1. low-density amorphous InGaZnO4 (4.75 g/cm³), Zn atom (bonded to 4 O at 1.89 to 2.07 Å), undefected host, quenched structure no. 4: r2SCAN meta-GGA (remark: such values missed their lab check; a learned potential made the glass) quadrupole coupling C_Q of ⁶⁷Zn -20.5 MHz, field-gradient asymmetry η 0.62